Simulation summary

Q: What does r2SCAN+rVV10 give for a top In atom (originally bonded to 6 F) carrying 2 SCH3 (the surface has 2 F fewer) on InF3(01-12) (1.17 nm² cell)?
A: The Bader charge of the In atom is 1.92 e, the total ligand charge by Bader partitioning is -0.66 e, the outward shift of the In atom is 0.12 angstrom, the smallest bond length linking the indium atom to the surface is 2.08 angstrom and the remaining back-bond count of the In atom to the surface is 4.